Computed values

RPBE on rescaled r2SCAN geometries run on cubic NiAl (nickel monoaluminide) (Pm-3m, no. 221), unsupported (111) film with a thickness of 0.74 nm, made, 9 atomic layers thick, Al-terminated top and bottom, top side covered with 7.1 ordered F adatoms per nm², current in the [1-21] direction at 300 K (remark: not checked against measurements) finished: width-normalized ballistic conductance = 8.98 G₀/nm, ballistic conductance normalised to cross-sectional area = 0.919 ×10¹⁵ S/m², ballistic conductance per unit area normalised by its bulk value = 0.906, conductivity relative to bulk at the same constant relaxation time = 0.808, ballistic conductance relative to the clean film along the same crystal direction = 0.913
PBEsol on rescaled r2SCAN geometries run on hexagonal TaN (tantalum nitride) (P-6m2, no. 187), unsupported (0001) film with a thickness of 0.72 nm, made, conduction along [11-20] at 300 K, 5 layers of atoms, each face ending in tantalum (remark: not checked against measurements; functionals differ widely on its moments) finished: width-normalized ballistic conductance = 8.23 G₀/nm, ballistic conductance normalised to cross-sectional area = 0.888 ×10¹⁵ S/m², ballistic conductance per unit area normalised by its bulk value = 19.1, conductivity relative to bulk at the same constant relaxation time = 18.0